## AlIr (Pm-3m), vacancy-mediated Cr diffusion, on the Ir sublattice, in a pair with one Ir vacancy
optB86b-vdW on r2SCAN geometries results
remark: not checked against measurements; an upper bound; activation energies built on it missed their lab check
3D migration barrier: 4.38 eV
E_saddle,max (solute hops) − E_min (solute–vacancy pair): 2.72 eV